[r2SCAN+D3(BJ)] HfV2S2Se3Te (Cm, #8): volume = 21.7 Å³ per atom
[LDA] BSe (Fmm2): calculated smallest direct gap = 2.940 eV
[evGW0@r2SCAN] CaMg2Al2N4 (Cm, #8): calculated smallest direct gap = 3.820 eV
[LDA] SrSnS2 (Cm, #8): hole mass (harmonic mean over directions) = 0.167 m_e
[HSE06] TiAg2 (I4/mmm, #139): calculated band gap = 0.00 eV
[rVV10] ordered AuIn0.5Ga0.5Te2 (P1, #1): shear modulus (Hill average) = 8.36 GPa, Young's modulus (Hill average) = 22.22 GPa, highest zone-centre vibration of the computed cell = 214.8 cm⁻¹, Poisson's ratio (Hill average) = 0.329
[r2SCAN] LaRhSi2 (R-3m, #166): lattice constant a = 4.094 Å, lattice constant c = 16.02 Å, density = 6.382 g/cm³, mean distance to the nearest neighbour = 2.615 Å
[PET-OMAD-S (machine-learned potential)] ScNbV2P2 (I4mm, #107): volume = 14.2 Å³ per atom
[DD-r2SCANH] Hg2Zn4TeSSe4 (C2, #5): calculated smallest direct gap = 1.443 eV
[r2SCAN] PdNiSi (P4/nmm): formation energy = -0.65 eV per atom
[BLYP] Sc2HfPt2 (P-3m1, #164): density of states within about 0.2 eV of the Fermi level = 0.632 states/eV per atom
[HSE03] Pb2HfNbO6 (R3m, #160): volume = 13.8 Å³ per atom